{"compound": "Y4Sb3S", "space_group": "Cmmm", "system": "neutral vacant Sb site (site 1 of 2), 32-atom host supercell, chemical potentials taken from the elemental phases", "method": "HSE06", "remark": "doubtful: it includes the strain energy of another functional's geometry", "defect formation energy [eV]": 3.64}
{"compound": "La2NiAl4Ge2", "space_group": "I4/mmm", "system": "(100) surface plane, film thickness 4.2 Å", "method": "HSE06", "work function [eV]": 3.72}
{"compound": "RbInBr2", "space_group": "C2/c", "method": "optPBE-vdW", "remark": "doubtful: it relaxed to a cell whose proportions differ from the given one's by over 8%", "energy of formation [eV per atom]": -1.50}
{"compound": "YPd2Sn", "space_group": "P63/mmc", "system": "neutral native Pd interstitial, supercell size: 32 atoms", "method": "HSEsol", "density of states within about 0.4 eV of the Fermi level [states/eV per atom]": 0.384}
{"compound": "Rh6SnPb", "space_group": "Cmmm", "method": "PET-MAD-S 1.6 (machine-learned potential)", "volume [Å³ per atom]": 15.4}
{"compound": "CaGaSn", "space_group": "P63/mmc", "system": "neutral Ca vacancy (next to 6 Sn), 36-atom cell, from the pure elements", "method": "SevenNet-0 (machine-learned potential)", "defect formation energy [eV]": 2.17}
{"compound": "H2InAsO5", "space_group": "P-1", "system": "substitutional Si on the As site, 1 out of 4", "method": "HSE06", "lattice constant a [Å]": 5.577, "lattice constant b [Å]": 5.665, "lattice constant c [Å]": 6.816, "mean distance from the doped site to its 4 nearest neighbours [Å]": 1.636, "change in volume per atom [%]": -0.767}
{"compound": "TiSn3S5Se3", "space_group": "P1", "method": "r2SCAN-L", "remark": "doubtful: the average over energy may be far from the value at the Fermi level itself, and can even change the other way", "density of states within about 0.4 eV of the Fermi level [states/eV per atom]": 0.247}
{"compound": "Sr2AuN", "space_group": "R-3m", "system": "(11-20) surface plane, film thickness 7.6 Å", "method": "PBEsol", "electron affinity [eV]": 2.34}
{"compound": "Cd2Sn2Bi3Sb", "space_group": "C2", "method": "BEEF-vdW", "remark": "doubtful: it includes the strain energy of another functional's geometry", "energy of mixing from CdSnBi2 and CdSnSb2 in the I-42d structure [meV/atom]": 0.198}
{"compound": "BeCd3Te4", "space_group": "I-42m", "system": "Ga substituting for Cd (site 1 of 2), 1 in 15", "method": "r2SCAN", "lattice constant a [Å]": 6.342, "lattice constant c [Å]": 12.56, "mean distance from the doped site to its 4 nearest neighbours [Å]": 2.851, "change in volume per atom [%]": 0.050}
{"compound": "AgGaBr2I2", "space_group": "P1", "system": "neutral Ga antisite on the Br site (site 1 of 2), 30-atom host supercell, chemical potentials taken from the elemental phases", "method": "LDA", "remark": "doubtful: it includes the strain energy of another functional's geometry", "defect formation energy [eV]": 2.63}
{"compound": "Sc2TiZn3", "space_group": "P4/mmm", "system": "(101) surface plane, film thickness 12.3 Å", "method": "LDA", "remark": "doubtful: it includes the strain energy of another functional's geometry", "surface energy [J/m²]": 1.92}
{"compound": "Zr2AgZn6", "space_group": "P6/mmm", "system": "(10-10) surface plane, film thickness 13.1 Å", "method": "SevenNet-0 (machine-learned potential)", "surface energy [J/m²]": 1.20}
{"compound": "V5Si", "space_group": "Cmmm", "method": "r2SCAN", "energy of formation [eV per atom]": -0.28}
{"compound": "BaTiN2", "space_group": "P4/nmm", "system": "neutral vacant Ti site, supercell size: 32 atoms", "method": "r2SCAN+D3(BJ)", "net spin moment of the cell [μB]": 4, "largest spin moment on one atom [μB]": 0.979}
{"compound": "HfZrS3Se", "space_group": "C2/m", "system": "atomically thin sheet, 3-layer-thick film", "method": "rVV10", "cleavage energy [J/m²]": 0.39}
{"compound": "RbK2P", "space_group": "Fm-3m", "method": "PBEsol", "calculated band gap [eV]": 0.97}
{"compound": "M-gadolinium tantalate", "system": "substitutional Re on the Ta site, 12.5% Re doping", "method": "PBEsol", "lattice constant a [Å]": 6.974, "lattice constant b [Å]": 11.01, "lattice constant c [Å]": 5.057, "mean distance from the doped site to its 4 nearest neighbours [Å]": 1.892, "change in volume per atom [%]": -0.199}
{"compound": "SnSSe", "space_group": "P63mc", "system": "sheet, 3 layers", "method": "r2SCAN+D3(BJ)", "calculated smallest direct gap [eV]": 1.206}
{"compound": "PdCuAl2", "space_group": "Fm-3m", "system": "(110) surface plane, film thickness 6.4 Å", "method": "PBEsol", "surface energy [J/m²]": 1.31}
{"compound": "LuFe2", "space_group": "P63/mmc", "system": "neutral Lu vacancy, 36-atom cell, Fe-rich", "method": "PBEsol", "defect formation energy [eV]": 2.52}
{"compound": "La4AgIn", "space_group": "P4/mmm", "system": "(110) surface, 8.3 Å film", "method": "HSE06", "remark": "doubtful: it includes the strain energy of another functional's geometry", "surface energy [J/m²]": 0.69}
{"compound": "NiTe", "space_group": "R3m", "system": "(11-20) surface, 5.2 Å film", "method": "PBEsol", "density of states within about 0.2 eV of the Fermi level [states/eV per atom]": 0.705}
{"compound": "Sc3RuGa2Al3", "space_group": "P-62m", "method": "r2SCAN", "volume [Å³ per atom]": 17.6}
{"compound": "ScZr5N6", "space_group": "C2/m", "system": "(010) surface plane, film thickness 9.6 Å", "method": "HSE06", "density of states within about 0.2 eV of the Fermi level [states/eV per atom]": 0.291}
{"compound": "Pt2SnBi", "space_group": "P-6m2", "system": "neutral N interstitial, 32-atom host supercell, chemical potentials taken from the elemental phases", "method": "MACE-MPA-0 (machine-learned potential)", "defect formation energy [eV]": 2.73}
{"compound": "Sr2Pd2Al", "space_group": "Fdd2", "method": "PBEsol", "density of states within about 0.2 eV of the Fermi level [states/eV per atom]": 0.534}
{"compound": "Sc5AsTe5", "space_group": "C2/m", "system": "substitutional Lu on the Sc site (site 3 of 3), 1 out of 20", "method": "PBEsol", "density of states within about 0.4 eV of the Fermi level [states/eV per atom]": 0.369}
{"compound": "La7In", "space_group": "Fm-3m", "method": "BEEF-vdW", "density of states within about 0.4 eV of the Fermi level [states/eV per atom]": 1.611}
{"compound": "La2Ni2GeSi", "space_group": "P4mm", "system": "substitutional Zn on the Si site, 1 out of 4", "method": "HSE06", "substitution energy [eV]": 1.09}
{"compound": "thallium oxychloride", "system": "atomically thin sheet", "method": "WC", "ionization potential [eV]": 7.47}